* Rh [Fm-3m, no. 225], decohesion at a (111) layer of interstitial carbon atoms, carbon sheet concentration 4.0/nm², equivalent to 1 in every 4 primitive planar cells, neutral supercell, split at an interlayer distance of 2.19 Å: r2SCAN+rVV10 on r2SCAN geometries (remark: not checked against measurements; r2SCAN probably overstates the clean faces' magnetism) change in the relaxed work of separation per C atom (its segregation energy from the crystal to the new surface, negative if it embrittles) -0.74 eV, relative change in the relaxed work of separation (from the pure crystal's) -9.0 %, relaxed work of separation (both faces together) 4.84 J/m²